Simulation summary

Crystal, Space group, Theory, Wavelength (dip in reflectance) [nm], Reflectance (dip in reflectance) [%]
CaZn3Sb3, P6_3/m, r²SCAN+rVV10, 720, 26
Mg3RhAl3Si2, P-62m, r2SCAN, 470, 49
Ir2MoSi, P4/mmm, r2SCAN, 690, 51
Cs3Cd4F12, Im-3m, r2SCAN, 730, 0.0
CaScAl, P6_3/mmc, r2SCAN, 440, 38
FeVSe2, P-4m2, r²SCAN+rVV10, 640, 30
Hf3NiIr2ZnAl2, Amm2, r2SCAN, 560, 49
La2Pd3Ge2, C2/m, r2SCAN, 520, 46
Fe2ZnAl3, P4/mmm, r2SCAN, 480, 45
Sc3RhGa2AlGe2, Amm2, r2SCAN, 520, 48
TiNb2V2B6, Cmmm, r2SCAN, 420, 46
Mg3NiPd2Ga3, P-62m, r2SCAN, 420, 52
Ag2Au, Immm, r2SCAN, 420, 30
LaYIrPd, F-43m, r2SCAN, 510, 42
Sc4MgRu2Ga, R-3m, r2SCAN, 710, 42
LaZn2Ga, P6_3/mmc, r2SCAN, 420, 54